Q: What does r2SCAN+rVV10 give for TlGdTe2 (space group #166)?
A: The splitting between the top valence band and the next same-spin band is 0.85 eV.

Task: estimate the r²SCAN result for Ac2CuGaO6 (space group #123).
Answer: splitting between the top valence band and the next same-spin band 0.08 eV

Q: What does r2SCAN+U give for La4Mn5Si4O22 (space group #12)?
A: The splitting between the top valence band and the next same-spin band is 0.25 eV.

Task: estimate the r²SCAN result for NiS2 (space group #58).
Answer: splitting between the top valence band and the next same-spin band 0.17 eV

Task: estimate the r²SCAN result for LiCu3Ru2O6 (space group #12).
Answer: splitting between the top valence band and the next same-spin band 0.00 eV

Task: estimate the r²SCAN result for K2CuPu3O12 (space group #12).
Answer: splitting between the top valence band and the next same-spin band 0.31 eV

Q: What does r2SCAN+rVV10 give for CuH3IO6·H2O (space group #19)?
A: The splitting between the top valence band and the next same-spin band is 0.00 eV.

Q: What does r2SCAN+U give for Sr3FeNb2O9 (space group #2)?
A: The splitting between the top valence band and the next same-spin band is 1.08 eV.

Task: estimate the r2SCAN+rVV10 result for Cs2Ac2NpSe6 (space group #12).
Answer: splitting between the top valence band and the next same-spin band 0.03 eV

Q: What does r2SCAN+U give for LiTlCo2F8 (space group #65)?
A: The splitting between the top valence band and the next same-spin band is 0.01 eV.

Q: What does r2SCAN+U give for In2CrF6 (space group #2)?
A: The splitting between the top valence band and the next same-spin band is 0.74 eV.

Q: What does r2SCAN+U give for Be3Fe4Si3O12Se (space group P2)?
A: The splitting between the top valence band and the next same-spin band is 0.00 eV.

Task: estimate the r2SCAN+U+rVV10 result for NaTlMnBr6 (space group #149).
Answer: splitting between the top valence band and the next same-spin band 0.07 eV

Task: estimate the r2SCAN+U result for AlVMoO6 (space group #102).
Answer: splitting between the top valence band and the next same-spin band 0.12 eV

Task: estimate the r2SCAN+U result for BaCo2(AsO4)2 (space group #2).
Answer: splitting between the top valence band and the next same-spin band 0.01 eV

Q: What does r2SCAN+U give for MgMnO(PO4) (space group Cc)?
A: The splitting between the top valence band and the next same-spin band is 0.23 eV.